Computed values

HSE06 hybrid DFT run on Pt₂Si (P31m, trigonal), Sc(Pt) (11-fold site), sublattice concentration 1/18 finished: DOS near E_F (about ±0.4 eV) = 0.149 states/eV per atom
SevenNet-0 (machine-learned potential) run on NaSr₂Ta₃O₉ (P3̄m1, trigonal), neutral Na(Sr), pure-element reservoirs, 30-atom supercell finished: ΔE_f = 1.08 eV
r2SCAN meta-GGA run on LaMnO₃ (R3̄c, rhombohedral) finished: largest on-site spin moment = 3.556 μB; vs lab value: LaMnO3 (Pnma): ordered moment = 3.7 μB (for Mn)
r2SCAN meta-GGA run on Ti2In5 (P4/mbm), Mn substituting for Ti, 1 in 8 finished: spin polarization near the Fermi level = 8.76 %, largest on-site spin moment = 4.083 μB
r2SCAN meta-GGA run on SrZn₂AlSi (C2, monoclinic) finished: DOS near E_F (about ±0.4 eV) = 0.214 states/eV per atom
SevenNet-0 (machine-learned potential) run on La₃BiIn₄O₁₂ (Pm, monoclinic) finished: transverse elastic wave velocity in the polycrystal = 2.518 km s⁻¹, elastic Debye temperature θ_D = 345.9 K
HSE06 hybrid DFT run on YAlSi₂ (P3̄m1, trigonal), neutral V(Si) (4-fold site), 32 atoms per supercell finished: DOS near E_F (about ±0.4 eV) = 0.273 states/eV per atom
HSE06 hybrid DFT run on orthorhombic AgAlO₂, (100) surface plane, 10.7 Å slab finished: computed smallest valence-to-conduction band gap at the same k-point = 2.471 eV
r2SCAN meta-GGA run on K₂MgSnTe₄ (I4̄2m, tetragonal) finished: single-crystal elastic constant C33 = 52.87 GPa, single-crystal elastic constant C44 = 10.26 GPa, ν_H = 0.244, polycrystalline longitudinal sound velocity = 2.803 km s⁻¹, transverse elastic wave velocity in the polycrystal = 1.631 km s⁻¹, elastic Debye temperature θ_D = 164.9 K
LDA (VWN) run on CdGeBr4 (C2/m), sheet, 1 layer finished: computed bandgap = 2.53 eV
HSE06 hybrid DFT run on Y₂Ir₃CoGa₄ (P4̄m2, tetragonal), neutral V(Ir) (4-fold site), 30 atoms per supercell finished: DOS near E_F (about ±0.4 eV) = 0.409 states/eV per atom
r2SCAN meta-GGA run on PtCu₃Zn₄ (Pmma, orthorhombic), neutral Cᵢ, pure-element reservoirs, 32-atom supercell finished: ΔE_f = 2.98 eV
HSE06 hybrid DFT run on ordered YSc₁.₅Ga₀.₅N₃ (C2/m, monoclinic), Zr(Sc) (site 1 of 2), 8.33% Zr-doped finished: computed max. energy gap near E_F = 1.283 eV, computed highest occupied to lowest unoccupied eigenvalue gap = 0.000 eV
r²SCAN0 run on Ca₃Mg₂Cu₂As₄ (P3̄m1, trigonal), Ag(Cu), sublattice concentration 1/6 finished: computed max. energy gap near E_F = 1.769 eV, computed highest occupied to lowest unoccupied eigenvalue gap = 1.769 eV
r²SCAN-L run on TaNiGa (I4mm, tetragonal), (100) surface plane, 11.4 Å slab finished: DOS near E_F (about ±0.2 eV) = 0.747 states/eV per atom
r²SCAN+D4 run on BaIn2Te4 (P4/nbm), (101) surface, 13.6 Å film finished: surface energy σ = 0.50 J/m2
GGA-PBEsol run on Ba₂Au₆Ge₃ (P6̄2m, hexagonal) finished: lowest q = 0 optical phonon frequency ν_opt (minus sign if imaginary) = 34.78 cm-1
vdW-DF-cx run on Zr3NiSi3 (C2/m), Ge substituting for Si (next to 1 Ni, 1 Si and 7 Zr), 8.33% Ge finished: DOS near E_F (about ±0.4 eV) = 0.503 states/eV per atom
vdW-DF run on CrAl₄, slab cut parallel to the (101) plane, film thickness ca. 12 Å, Miller indices {215} in the underlying tetragonal lattice, Au substitution at the outermost Al positions finished: DOS near E_F (about ±0.2 eV) = 0.562 states/eV per atom, spin polarization near the Fermi level = -10.59 %, largest on-site spin moment = 2.992 μB
HSE06 hybrid DFT run on AgCu₆ (R3̄, rhombohedral), (112̄0) surface plane, 6.8 Å slab finished: computed bandgap = 0.00 eV
PET-MAD-S 1.6 (machine-learned potential) run on Na₄AgCl₅ (R3̄m, rhombohedral) finished: incompressibility = 31 GPa
r2SCAN meta-GGA run on YPd₂Sn₂ (P4/nmm, tetragonal) finished: volume = 21.6 Å3/atom
rVV10 run on ordered W₀.₅Mo₀.₅Se₁.₅Te₀.₅ (P6̄m2, hexagonal), neutral Se(W), pure-element reservoirs, 48-atom supercell finished: ΔE_f = 4.04 eV
AM05 run on Y₂Cr₂C₃ (C2/m, monoclinic), B(C) (3-fold site), sublattice concentration 1/12 finished: DOS near E_F (about ±0.4 eV) = 0.628 states/eV per atom